DFT results

[HSE06 (relaxed in HSE06)] one extra H2O molecule (intact or dissociated into two OH groups) in low-density a-InGaZnO₄ (5.53 g/cm³), at a site beside a void where it rests at charge 0 as two hydroxyls, with O bonded to Zn at 1.92 Å, In at 2.13 Å, and O bonded to Zn at 1.89 Å, Zn at 1.93 Å (remark: a learned potential made the glass; not checked against measurements, and a related check on crystals missed; one site in one model): energy of the hydroxyl pair with respect to the undissociated molecule = -0.29 eV